compound; space group; system; functional; remark; result; expt.
trigonal MgCdPI; P3m1; neutral phosphorus-on-iodine antisite defect (P_I), -1% biaxial strain in the (0001) plane of the ordered structure, 36-atom supercell; AM05; doubtful; "net spin moment of the cell 0.186 μB; largest spin moment on one atom 0.010 μB"; -
cubic CuIn5O8; F-43m; neutral indium vacancy defect (Vac_In) (4-fold site), 28-atom cell, chemical potentials of the pure elements; MACE-MPA-0 (machine-learned potential); -; formation energy 3.94 eV; -
tetragonal Ti2CO2; I-4m2; nanosheet, 2-layer; optB88-vdW; -; cleavage energy 0.56 J/m2; -
monoclinic HfSnSe4; P2/m; -; PBE+D3(BJ); -; "density of states within about 0.4 eV of the Fermi level 0.225 states/eV per atom; shear modulus (Hill average) 17.85 GPa; Young's modulus (Hill average) 45.81 GPa; energy of mixing from SnSe2 and HfSe2 in the P-3m1 structure 55.27 meV/atom"; -
monoclinic ordered Mg0.5Zn0.5O; Pm; substitutional fluorine on the oxygen site (F_O) (site 3 of 6), 1 out of 12; r2SCAN meta-GGA; -; "theoretical widest gap near the Fermi level 2.527 eV; theoretical gap between filled and empty levels 0.000 eV"; Mg0.5Zn0.5O (alloy): band gap 4.5 eV (film)
hexagonal MnBi (manganese bismuth); P6_3/mmc; (10-10) surface plane, t_film = 7.5 Å; DFT (PBEsol); -; "density of states within about 0.2 eV of the Fermi level 0.498 states/eV per atom; spin polarisation near the Fermi level -20.61 %; largest spin moment on one atom 3.584 μB"; -
rhombohedral SnBiSbTe4; R3m; nanosheet, 2-layer; r2SCAN meta-GGA; doubtful; ionization potential 4.81 eV; -
(10-10)-oriented delta′-niobium nitride surface; P6_3/mmc; t_film = 7.7 Å; r2SCAN meta-GGA; -; work function 3.64 eV; NbN (phase not stated): work function 3.92 eV